Calculated properties

At the learned potential, on a structure that it relaxed and DFT didn't level, the (010) facet of NiRhSb$_{2}$ (space group Pnnm, No. 58) (slab: large) shows a C adsorption energy from a machine-learned potential (geometry optimized with that potential, not DFT) of 3.94 eV, a CH$_{3}$ adsorption energy from a machine learning potential (structure relaxed with that potential, not DFT) of 0.70 eV and a MLIP adsorption energy of C relative to that of CH$_{3}$ (MLIP-relaxed structure, no DFT relaxation) of 3.24 eV.